Simulation summary

[DFT-r2SCAN] Ir4Ni (I4/m), (100) surface, 8.9 Å film: work function φ = 5.0 eV